| Formula | Symmetry | Case | Theory | E_vac − E_VBM [eV] |
|---|---|---|---|---|
| cubic Fr₂NaInF₆(110) surface | Fm3̄m | 9.5 Å slab | HSE06 | 8.90 |
| rock-salt SrS | Fm-3m | (110) surface, 8.4 Å film | TASK | 4.22 |
| rhombohedral Sc₂SiSe(112̄0) surface | R3̄m | 3.8 Å slab | PBEsol | 4.31 |
| monoclinic SrSbS₂I(010) surface | P2₁/m | 13.1 Å slab | HSE06 | 5.47 |
| triclinic Y₃CuO₆(110) surface | P1̄ | 5.8 Å slab | r2SCAN+D3(BJ) | 5.84 |
| α-quartz germania(101̄1) surface | - | 6.9 Å slab | HISS | 9.56 |
| Li2TeCl6 | P-31m | sheet, 1 layer | r2SCAN+D3(BJ) | 7.59 |
| orthorhombic ordered Cd₀.₈Zn₀.₂S₀.₈Se₀.₂(010) surface | Imm2 | 8.1 Å slab | r2SCAN | 6.06 |
| SrBe2N2 | I4/mcm | (100) surface, 11.2 Å film | HSE06 | 5.29 |
| trigonal ordered K₀.₅Na₀.₅CdSb(112̄0) surface | P3̄m1 | 4.8 Å slab | PBEsol | 3.80 |
| MgCdZnSe3 | P3m1 | (11-20) surface, 6.2 Å film | HSE06 | 6.33 |
| orthorhombic Rb₃TaSe₂Po₂(110) surface | Fmm2 | 17.0 Å slab | PBEsol | 4.76 |